triclinic BaSc2(SeO3)4 [P-1, #2]; r2SCANh; ε∞: 3.20; frequency of the softest optical mode at the Brillouin-zone center: 34 cm-1; highest Γ-point phonon frequency including LO–TO splitting: 906 cm-1